First-principles data

According to r2SCAN+SOC, Ca4PNBr2 (P2/m) (remark: doubtful) has a hole mass (harmonic mean over directions) of 0.805 m_e.